crystal	space group	system	functional	remark	result
clean monoclinic HfO2(-111) surface	-	ligand transfer O* + SO2Cl2 → O-SO2Cl* + Cl*, which hands Cl to a top Hf atom (originally bonded to 6 O), 1.31 nm² supercell	ωB97M-V//r²SCAN+rVV10	not checked against measurements; the ligand ends on another atom	reaction energy (from the separated reactants to the product) -2.73 eV; reaction energy (from the separated reactants to the product, at the best site found) -3.66 eV
layer of fluorine atoms adsorbed on the silicon-terminated (021) face of ZrSi2 (indexed with c < a < b)	-	supercell area of 0.92 nm²	rev-vdW-DF2	the surface itself rearranges; lies above a mixture of thinner and denser layers in rev-vdW-DF2	work function (8.7 per nm²) 5.61 eV; mean Bader charge per adsorbate (8.7 per nm²) -0.86 e
O at an interstitial site in amorphous In-Zn oxide (In:Zn = 5:1 at. ratio)	-	site geometry at q = 0: peroxide, O(1)–In 2.13, 2.21 Å, O(2)–In 2.14, 2.33, 2.63 Å	r2SCAN	a learned potential made the glass; not checked against measurements, and a related check on crystals missed; a single hole may be bound too weakly; one site in one model	transition level below conduction band (0/-1) -0.16 eV; transition level below conduction band (-1/-2) 0.51 eV; transition level above valence band (0/-1) 0.85 eV; transition level above valence band (-1/-2) 0.19 eV
clean (110) surface of molybdenum	-	MoCl5 adsorbed on a full inhibitor layer of diethyl disulfide (bound by Et2S2 → 2 C2H5S*; 2.6 per nm²), 1.54 nm² periodic slab, gas held at 10 Pa	transition-state theory on rev-vdW-DF2//r²SCAN+rVV10	not checked against measurements; the adsorbed precursor is ionized, so this holds only at about one per cell; with estimated vibrations	log10 of the equilibrium fractional coverage by the intact molecule, ignoring reactions (400 °C) -0.1
amorphous SiO2 surface with an OH density of 4.1 nm⁻²	-	reaction Mo(CO)6 → Mo(CO)5* + CO at a full inhibitor layer of HCOOH (bound by HCOOH + OH* → CHO2* + H2O; 4.1 per nm²), surface cell area 1.45 nm²	r²SCAN+rVV10	not checked against measurements; one patch of a glass that a learned potential made; the separated products may be too high; the slab has a lower form	reaction energy (from the separated reactants to the separated products) 0.91 eV
reaction Ru(EtCp)(dmpd)* → Ru(CH3C(CH)CHC(CH2)CH3)(EtCp)* + H* on Ru(0001) precovered with 1.3 (EtCp) per nm²	-	1.59 nm² cell, dmpd: 2,4-dimethylpentadienyl	harmonic transition-state theory on optB88-vdW//rev-vdW-DF2	the same calculation in rev-vdW-DF2 missed its lab check on clean surfaces' barriers; the barrier may be too high, as the path starts above the reactants' lowest state; any barrier to entering the layer is left out; may be too fast, as any rise to the separated fragments isn't counted	log10 of the reaction probability per collision from the gas (300 °C, if the layer doesn't block it) -0.3
zinc-blende AlP	F-43m, no. 216	Sn_P, net charge -1 e	r2SCAN	-	distance from Sn to Al (the 4 nearest Al) 2.53 Å; stretching force constant between Sn and Al (the 4 nearest Al) 8.0 eV/Å²
low-density amorphous InGaZnO4 (4.75 g/cm³)	-	O atom (bonded to 3 In at 2.07 to 2.14 Å), undefected host, quenched structure no. 2	r2SCAN	such values missed their lab check; a learned potential made the glass; the sign means little, as η is near 1	quadrupole coupling C_Q of ¹⁷O -3.73 MHz; field-gradient asymmetry η 0.99
interstitial La in a-SiOₓ with stoichiometry parameter x = 1.5	-	+1 charge state, Fermi level at the middle of the gap, averaged over supercells using the most stable site in each	r²SCAN+rVV10 on r²SCAN geometries	not checked against measurements; the glass is a bond-switching model	solution energy (against bulk La) -0.87 eV; solution energy (against a free La atom) -5.09 eV
Σ83 (119)[1-10] symmetric tilt grain boundary in fluorite NiSi2	-	-	LAK + Landauer transport	the same calculation in r2SCAN missed its lab check on pure metals' clean boundaries	specific resistance 4.74 fΩ m²; mean electron reflection probability 70.3 %; Landauer conductance per area 0.1483 ×10¹⁵ S/m²
CNH2(ads) → NH2(ads) + C(ads) on mixed-terminated (Al/Co) CoAl(110)	-	-	rev-vdW-DF2	this method missed its lab check	activation barrier from the adsorbed reactant 1.55 eV
orthorhombic Pca2_1 HfO2 with La and Gd on 6.25% and 6.25% of the cation sites and compensating V_O on 3.12% of the O sites	-	no applied stress, one SQS realization with cell contents Hf28La2Gd2O62	HSE06 on r²SCAN+rVV10 geometries	not checked against measurements; 4f levels left out	computed band gap (counting any defect levels) 5.44 eV
free-standing (011) slab of monoclinic (P21/c) ZrO2 with 8 cation layers	-	each surface carrying 4 added H2O per 38 Å²	r²SCAN+rVV10	not checked against measurements	change from the bulk in the spacing between cation layers 1 and 2 (counted from the surface, mean of both faces) 2.7 %; change from the bulk in the spacing between cation layers 2 and 3 (counted from the surface, mean of both faces) -0.9 %; change from the bulk in the spacing between cation layers 3 and 4 (counted from the surface, mean of both faces) 1.8 %; change from the bulk in the spacing between cation layers 4 and 5 (counted from the surface, mean of both faces) -0.4 %
dissociation of adsorbed CHNH into adsorbed HCN and H on the Al/Rh-terminated RhAl(110) surface	-	-	RPBE//rev-vdW-DF2	further bonds break past the saddle	activation barrier from the adsorbed reactant 1.36 eV
silicon nitride wet-etch step in which water, aided by HF, cleaves the Si-N bond of the model cluster Si(NHSiH3)2(OH)-NHSiH3 in aqueous solution	-	associative attack at 1 molar etchant, with 3 more water molecules included explicitly	PBE0-D3(BJ)/SMD//B3LYP-D4	this method missed its lab check	Gibbs energy of the reactant complex relative to the separated reactants (25 °C) 18.8 kJ/mol; Gibbs energy of the first transition state relative to the separated reactants (Si-O forms, 25 °C) 67.0 kJ/mol; Gibbs energy of the intermediate relative to the separated reactants (adduct, 25 °C) 51.1 kJ/mol; Gibbs energy of the product complex relative to the separated reactants (25 °C) -23.7 kJ/mol
a single Cu adatom on Cu(100) with a quarter monolayer of O	-	-	RPBE	not checked against measurements; the added element's arrangement is assumed	hopping diffusion barrier in the easiest direction 0.669 eV
neutral O atom interacting with a neutral Na atom in vacuum	-	lowest electronic state found, relative to the separated-atom limit	scalar-relativistic ωB97M-V	not checked against measurements	interaction energy (1.3 Å apart) 4.141 eV; interaction energy (1.4 Å apart) 1.374 eV; interaction energy (1.5 Å apart) -0.376 eV; interaction energy (1.6 Å apart) -1.443 eV
polar orthorhombic (Pca21) Hf0.5Zr0.5O2 with Y on 6.25% of the cation sites and F on 3.12% of the anion sites	-	stress-free, one quasi-random Hf15Zr15Y2O62F2 cell, uniform polarization reversal through the tetragonal structure	r²SCAN+rVV10	not checked against measurements	switching barrier 60.8 meV per formula unit; energy of the reversed state relative to the start, with the dopants left in place 12.6 meV per formula unit; spontaneous polarization (half the charge switched along c) 50.1 μC/cm²
Rh(acac)3 adsorbed on Si-terminated MnP-type RhSi(011) (axes b < a < c) precovered with 2.5 N(CH3)2 per nm²	-	1.58 nm² cell, acac: acetylacetonate	RPBE//rev-vdW-DF2	the same calculation in rev-vdW-DF2 missed its lab check on clean surfaces; it binds differently on the clean surface	change in adsorption energy from the clean surface (positive if weaker) -0.27 eV
amorphous In-Ga-Zn oxide (In:Ga:Zn = 2:1:2)	-	In atom (bonded to 6 O; 3.41 Å from the defect) at interstitial H (charge +1; as a hydroxyl; nearest metals In at 2.6 Å, In at 2.7 Å, Zn at 2.7 Å, Zn at 2.8 Å and Zn at 3.0 Å)	r2SCAN	not checked against measurements; a learned potential made the glass; without the cell's charged background, about 0.2 eV higher per unit of positive charge; with the core hole its sign may differ	initial-state In 1s binding-energy shift (relative to its element's mean in the defect-free film) -0.24 eV; initial-state In 1s binding-energy shift (relative to the same atom without the defect) 0.15 eV
a Si dangling bond (backed by three C) with added H near the interface of SiO2 on 4H-SiC(11-20)	-	0.8 Å into the 4H-SiC from interface 1	HSE06	one site in one model	net spin moment (charge state 0) 0.00 μB
rutile GeO2	-	V_O-N_O complex, charge +2, spin 1/2, about C2v symmetry, nucleus: Ge with 4 O at 1.76 to 1.88 Å and 1 N at 1.86 Å, 1.86 Å from the atom with the most spin, mean of 2 alike	HSE06	the isotropic part lacks core polarization	principal ⁷³Ge hyperfine value (smallest in size) 21.8 MHz; principal ⁷³Ge hyperfine value (middle in size) 22.1 MHz; principal ⁷³Ge hyperfine value (largest in size) 23.4 MHz
HfO4Zr	P2_1, no. 4	Ta_Hf, atomically ordered alloy	HSE06	spin-orbit coupling matters here, and is left out; less sure for a partly filled d or f shell; the host's gap may be too narrow; this method missed its lab check	transition level above valence band (+1/0) 4.68 eV; transition level below conduction band (+1/0) 1.07 eV
Al2Y	Fd-3m, no. 227	Al_i	r²SCAN + transition-state theory with r²SCAN vibrations	this method missed its lab check on diffusion in compounds	log10 of the defect's own diffusion coefficient in cm²/s at 300 °C -4.8